Q: What does r2SCAN+rVV10 give for a top Al atom (originally bonded to 6 F) carrying 3 Cl (the surface has 3 F fewer) on α-AlF3(01-12) at the hexacoordinated surface site (1.92 nm² cell) (remark: a state may be metastable)?
A: The Bader charge on Al is 2.58 e, the Σq_Bader over the ligands is -2.41 e, the outward movement of the Al atom is 0.69 angstrom, the length of the shortest bond between Al and a surface atom is 1.85 angstrom and the residual coordination number of the Al atom to the surface is 3.

Task: estimate the r2SCAN+rVV10 result for a top Al atom (originally bonded to 3 N and 3 F) carrying 1 HCOO (the surface has 1 F fewer) on AlN(0001) with 0.75 ML F (relative to top-layer Al) (1.33 nm² cell) (remark: the polar slab has an unscreened field).
Answer: Bader charge on Al 2.53 e, Σq_Bader over the ligands -0.86 e, outward movement of the Al atom -0.15 angstrom, length of the shortest bond between Al and a surface atom 1.89 angstrom and residual coordination number of the Al atom to the surface 3

Task: estimate the r2SCAN meta-GGA result for the Al_{Zn} defect in cubic ordered Mg0.125Zn0.875Se (F-43m, cubic) (an ordered alloy, on the 24g site with 4 Se neighbours at a mean 2.46 Å).
Answer: QTAIM charge of the Al atom with the defect in the +1 charge state 2.25 e